According to r2SCAN, Ag4SiS4 in C2 has an average ion-clamped dielectric constant of 7.36.

According to r2SCAN+SOC, conduction electrons in Nb2Mg2O7 in P-1 (remark: The electrons are so heavy that they may hop rather than move in bands, which the calculation assumes) has a Seebeck coefficient at 600 K and a carrier concentration of 1e+18 cm⁻³ of -771 uV/K, a Seebeck coefficient at 600 K and a carrier concentration of 1e+19 cm⁻³ of -573 uV/K, a Seebeck coefficient at 600 K and a carrier concentration of 1e+20 cm⁻³ of -374 uV/K and a Seebeck coefficient at 600 K and a carrier concentration of 1e+21 cm⁻³ of -177 uV/K.